## AlGa7P3As5 (Cm, monoclinic)
DFT-r2SCAN results
remark: doubtful: it includes the strain energy of another functional's geometry
formation energy: -0.49 eV atom⁻¹